## rutile TiO2 with 2 Al for Ti and 1 O vacancy in 16 formula units, lowest arrangement found, (100) film at +1% biaxial strain, space group P1, the ideal rutile cell's axes
PBEsol on r2SCAN+rVV10 geometries results
remark: not checked against measurements; the rutile cell can't hold a distortion that may lower it
mean Born effective charge of Al along a: 3.90 e
mean Born effective charge of Al along b: 3.96 e
mean Born effective charge of Al along c: 3.48 e
mean Born effective charge of Ti along a: 5.42 e
mean Born effective charge of Ti along b: 5.57 e
mean Born effective charge of Ti along c: 7.03 e

## Si₀.₅Ge₀.₅(100)-(2×1), each dimer atom carrying one H, after 3.3 HCl per nm² have adsorbed, reaction HCl(g) → HCl(surface, split or whole), 1.23 nm² cell
HSE06//r2SCAN+rVV10 results
remark: r2SCAN+rVV10 missed its lab check on metals; a rebuilt layer, which a real surface needn't reach; one random arrangement of the alloy
mean reaction energy (from zero up to this coverage): -0.61 eV
mean reaction energy (from 2.4 per nm² up to this coverage): -0.46 eV

## amorphous InGaO_x (In/Ga = 1/1), O atom (bonded to 1 In and 2 Ga; 3.33 Å from the defect) at an O vacancy (charge 0; the missing O was bonded to 1 In and 2 Ga; nearest metals Ga at 1.7 Å, Ga at 1.7 Å, In at 2.5 Å, In at 2.9 Å and Ga at 3.2 Å)
DFT-r2SCAN results
remark: not checked against measurements; a learned potential made the glass; with the core hole its sign may differ
initial-state O 1s binding-energy shift (relative to its element's mean in the defect-free film): -0.53 eV
initial-state O 1s binding-energy shift (relative to the same atom without the defect): -0.11 eV

## wurtzite Ga0.75Sc0.25N with compensating vacancies on 4.17% of the cation sites and compensating vacancies on 4.17% of the N sites, stress-free, one quasi-random Ga34Sc12N46 cell, single domain
DFT-r2SCAN results
remark: not checked against measurements
elastic constant C11: 250 GPa
elastic constant C12: 104 GPa
elastic constant C13: 86 GPa
elastic constant C33: 245 GPa
elastic constant C44: 63 GPa

## interstitial H at the metastable form of the coincidence interface of Al3Sc(111) with N-terminated wurtzite AlN(000-1), one solute atom per 1.16 nm², matched at 4:13 surface cells, rotated by 13.9°, AlN strained by 3.2% and 3.2%
DFT-r2SCAN results
remark: this method missed its lab check; an idealized interface, with no sites tried inside the AlN; the clean interface may be only metastable; the conductor would break within itself first; the fracture surfaces are metastable
Rice-Wang change in the work of separation per solute atom (negative if embrittling) (solute on the Al3Sc fracture surface): -0.55 eV
change in the work of separation per area (solute on the Al3Sc fracture surface): -0.08 J/m²

## amorphous InGaZnO₄ generated with a cooling rate of 270 K/ps, Zn atom (bonded to 4 O; 2.77 Å from the defect) at interstitial H (charge +1; as a hydroxyl; nearest metals In at 2.4 Å, In at 2.6 Å, Zn at 2.8 Å, Zn at 2.8 Å and Ga at 2.8 Å)
HSE06 on r2SCAN geometries results
remark: such values missed their lab check; a learned potential made the glass
quadrupole coupling C_Q of ⁶⁷Zn: -28.8 MHz

## baddeleyite (zirconia), O-H pair (Oᵢ–Hᵢ), in its lowest form at each charge
DFT-r2SCAN results
remark: not checked against measurements
relaxation volume (charge +1, Fermi level at the valence band top): 2.5 Å³
relaxation volume (charge +1, Fermi level at the conduction band bottom): 2.7 Å³
slope of the formation energy with tensile biaxial strain in the (001) plane (charge +1, Fermi level at the valence band top): -45 meV/%
slope of the formation energy with tensile strain under uniaxial stress along [100] (charge +1, Fermi level at the valence band top): 29 meV/%

## amorphous HfO₂ capacitor with TiN(001) electrodes and 5.2 excess O atoms per nm², N atom (bonded to 1 N at 1.34 Å and 3 Ti at 1.95 to 2.03 Å; 2.7 Å from the defect's centre; in the electrode's outer plane) at interstitial O (2.3 Å into the electrode from the electrode's outer plane) in a stack
PBEsol ΔSCF on r2SCAN geometries results
remark: atoms' shifts narrowly missed their lab check; one small model of the interface; the stack has a lower, rebuilt form; includes a wider rearrangement of the stack
core-level N 1s binding-energy shift (relative to the same atom without the defect): 0.94 eV
initial-state part of the N 1s shift (relative to the same atom without the defect): 0.60 eV
final-state (screening) part of the N 1s shift (relative to the same atom without the defect): 0.34 eV

## 4H-silicon carbide, O-N pair (Oᵢ–N_C), in its lowest form at each charge
DD-r2SCAN results
remark: not checked against measurements
relaxation volume (charge +1, Fermi level at the valence band top): 6.8 Å³
relaxation volume (charge +1, Fermi level at the conduction band bottom): 7.3 Å³
slope of the formation energy with tensile biaxial strain in the (001) plane (charge +1, Fermi level at the valence band top): -328 meV/%
slope of the formation energy with tensile strain under uniaxial stress along [100] (charge +1, Fermi level at the valence band top, minimum over orientations): -204 meV/%
slope of the formation energy with tensile strain under uniaxial stress along [100] (charge +1, Fermi level at the valence band top, maximum over orientations): 16 meV/%

## second transition state in the aqueous cleavage of the Si-Cl bond of Si(OSiH3)3-Cl (a cluster model of SiO2 with leftover Cl) by water (helped by HF), 3 further explicit waters, etchant at 1 mol/L, associative path; at this point: Si-Cl breaks and H transfer
B3LYP-D4/C-PCM results
Si-Cl distance (bond to the leaving group): 2.624 Å
magnitude of the imaginary frequency: 48 cm-1

## am-Ga₂O₃, O atom (bonded to 3 Ga; 2.80 Å from the defect) at an O vacancy holding one H (charge +1; as H on metal; the missing O was bonded to 3 Ga; nearest metals Ga at 1.7 Å, Ga at 1.8 Å, Ga at 2.4 Å, Ga at 3.0 Å and Ga at 3.1 Å)
HSE06 on r2SCAN geometries results
remark: such values missed their lab check; a learned potential made the glass; includes a lasting rearrangement of the glass
quadrupole coupling C_Q of ¹⁷O: 6.66 MHz

## zirconium nitride (Fm3̄m, no. 225), Mn at an interstitial site
DFT-r2SCAN results
remark: not checked against measurements
solution energy (against bulk Mn): 7.14 eV

## an isolated pair of neutral Be and Nb atoms, lowest electronic state found, spin-unrestricted
scalar-relativistic r2SCAN results
remark: spin-contaminated, so the true ground state's may differ
net number of unpaired spins (1.5 Å apart): 1
net number of unpaired spins (1.6 Å apart): 3
net number of unpaired spins (1.8 Å apart): 5
net number of unpaired spins (2 Å apart): 5
net number of unpaired spins (2.2 Å apart): 5

## TiO₂:Al (rutile, 2 Al_Ti + 1 V_O in 12 f.u.), one quasi-random cell, stress-free
DFT-PBEsol results
remark: not checked against measurements
energy relative to 0.833 rutile TiO2 + 0.083 corundum Al2O3: 147.2 meV per formula unit

## divanadium nitride (P3̄1m, no. 162), W atom occupying a vanadium lattice site, rich limits set by the pure elements or spontaneous vacancies, ignoring other compounds
optB86b-vdW on r2SCAN geometries results
remark: not checked against measurements
solution energy (V-rich, W from bulk W): 1.27 eV
solution energy (N-rich, W from bulk W): -0.37 eV

## fluorinated bixbyite In2O3(111), with 3.4 F per nm², reaction InI* + 2 F* → In vacancy + InF2I(g) at a top In atom (originally bonded to 3 O and 3 F), 1.78 nm² cell
HSE06-D3(BJ)//r2SCAN+rVV10 results
remark: not checked against measurements
desorption energy of the etch product: 5.98 eV

## Al at the Σ9 (221)[1-10] symmetric tilt grain boundary in fcc Ir, one solute atom per 0.89 nm²
DFT-r2SCAN results
remark: not checked against measurements
free-surface segregation energy from a substitutional site in bulk Ir (negative if bound) (solute at its most stable site on either fracture surface): -0.79 eV

## gaseous W(iPr)F5, name: pentafluoro(isopropyl)tungsten
ωB97M-V without VV10//ωB97X-D3(BJ) results
dipole moment: 3.03 D

## wurtzite gallium nitride, P atom occupying a N lattice site, charge +1, spin 1/2, about C1 symmetry, nucleus: Ga with 3 N at 1.90 to 1.92 Å and 1 P at 2.29 Å, 2.29 Å from the atom with the most spin
DD-PBE0 on HSE06 geometries results
quadrupole coupling eQVzz/h of ⁶⁹Ga: 37.8 MHz
net spin on the atom (in its Voronoi cell): 0.048 electrons

## a-HfO₂/a-InGa₃Zn₂O₈ stack, O atom (bonded to 2 Ga at 1.94 to 2.15 Å, 1 Zn at 1.98 Å and 1 In at 2.21 Å; 2.3 Å from the defect's centre; 4.7 Å into the amorphous InGa3Zn2O8 from the interface) at an O vacancy (charge +2; 4.1 Å into the amorphous InGa3Zn2O8 from the interface) in a stack
HSE06 ΔSCF results
remark: atoms' shifts narrowly missed their lab check; one small model of the interface; includes a wider rearrangement of the stack; atoms move off their sites
core-level O 1s binding-energy shift (relative to the same atom without the defect): 1.07 eV

## perovskite compound KNbO₃, (001) film at 0% biaxial strain, space group R3m, pseudocubic axes a ≤ b
PBEsol on r2SCAN+rVV10 geometries results
remark: not checked against measurements
mean Born effective charge of K along a: 1.16 e
mean Born effective charge of K along b: 1.16 e
mean Born effective charge of K along c: 1.16 e
mean Born effective charge of Nb along a: 7.99 e
mean Born effective charge of Nb along b: 7.99 e
mean Born effective charge of Nb along c: 7.97 e

## P42/nmc-phase Hf₀.₅Zr₀.₅O₂ with 12.5% Y and 6.25% Ce cation substitution, compensated by vacancies on 3.12% of the O sites, stress-free, one quasi-random Hf13Zr13Y4Ce2O62 cell
DFT-PBEsol results
remark: the tetragonal cell is distorted, and is tetragonal only on average; nearer to cubic than to tetragonal
shortest edge of the pseudocubic cell: 5.126 Å
middle edge of the pseudocubic cell: 5.135 Å
longest edge of the pseudocubic cell: 5.140 Å

## the gas-phase dissociative ionization e⁻ + GaCl2(NC4H8) → GaCl2 + NC4H8⁺ (rearranged) + 2 e⁻, ligand: pyrrolidino
B2GP-PLYP-D3(BJ)//ωB97X-D3(BJ) results
remark: not checked against measurements
thermochemical threshold energy at 0 K: 8.39 eV

## gas-phase abstraction Ir(EtCp)(chd) + CH3 → Ir(cyclo[C(CHCH3)CHCHCHCH])(chd) + CH4, chd: 1,3-cyclohexadiene
ωB97X-D3(BJ) results
activation entropy at 298 K and 1 bar (from separated reactants, doublet path): -136.7 J/(mol K)
zero-point contribution to the activation enthalpy (from separated reactants, doublet path): -3.6 kJ/mol

## initially bare CoSi2(111), ending in a Si-Co-Si trilayer, after adsorbing 0.9 H per nm², 1.10 nm² cell
r2SCAN+rVV10 results
remark: from a provisional projection
mean H-Co ICOHP (added H bonded to 1 Co and 1 Si): -1.66 eV
mean H-Co bond order ICOBI (added H bonded to 1 Co and 1 Si): 0.24
mean H-Si ICOHP (added H bonded to 1 Co and 1 Si): -3.68 eV
mean H-Si bond order ICOBI (added H bonded to 1 Co and 1 Si): 0.48

## hydroxyl-covered (0001) face of alpha-Al₂O₃ with 15.3 bridged OH groups/nm², band of the rock of CH3 bonded to Si (mixed with the bend of OH bonded to two Al; the higher in wavenumber of 2 such; 4 modes per cell) at the reacting site after the step O-H* + SiMe2(NMe2)2 → O-SiMe2(NMe2)* + HNMe2, 1.4 nm² cell
DFT-PBEsol results
remark: such values missed their lab check in r2SCAN+rVV10; the product may have lower forms
harmonic wavenumber (intensity-weighted mean): 769 cm-1

## Si₃₂P₄O₇₄ supercell representing PSG with Si/P = 8, reaction Si-O + NH3 → Si-NH2 + H-O of one molecule with one Si-O bond, at one 1.65 Å bond picked for a low transition state, with the attacked Si bonded to 4 O, and the leaving O to 1 P and 1 Si at an angle of 153° to the bond
rev-vdW-DF2 on r2SCAN+rVV10 geometries results
remark: the same calculation in r2SCAN+rVV10 missed its lab check on reaction energies; the glass is a bond-switching model
reaction energy (from the free gas and the empty glass, negative if favourable): 0.28 eV

## ligand redistribution VOCl₃(g) + BH₃(g) → VH(O)Cl₂(g) + BH₂Cl(g)
ωB97M-V//ωB97X-D3(BJ) results
remark: not checked against measurements
transition-state enthalpy at 298 K (relative to the separated reactants, singlet path, step 2 of 2): -16.3 kJ/mol

## Li₂PtIn (F4̄3m, no. 216)
RPBE results
remark: not checked against measurements
electron-phonon coupling constant λ: 0.426
transport electron-phonon coupling constant λ_tr: 0.430
logarithmic average phonon energy ω_log: 8.95 meV

## one Ag atom on free-standing single-layer h-BN with a one-ring hole of six atoms, mono-H-terminated at its 6 rim atoms
r2SCAN+rVV10 results
remark: not checked against measurements
barrier to pass through the sheet from where it lands: 0.87 eV

## Zr₃O (R32, no. 155), r2SCAN structure
LAK + Boltzmann transport with a constant mean free path results
remark: the same calculation in r2SCAN missed its lab check; so anisotropic that a polycrystal's value can lie far from the mean
apparent carrier density from the size of the mean Hall coefficient at 295 K: 0.785 ×10²² cm⁻³
Hall mobility at 295 K per nm of mean free path: 1.76 cm²/(V s)

## pristine cobalt (0001) substrate, surface Co atom (bonded to 9 Co, and to Cl of the adsorbate; level with the adsorbate-free surface's top heavy atom; one of 6 alike) beside reacted MoOCl4 (split into Cl2MoO (on Co) and 2 × Cl (on Co)), coverage 1.19 per nm²
PBEsol ΔSCF on r2SCAN+rVV10 geometries results
remark: its lab check passed, but had no case like this; its calibration, in a metal, may not carry over; other products may be lower; about the mean of a spin-split line
core-level Co 2p3/2 binding energy (from the Fermi level, calibrated to one measured line): 778.15 eV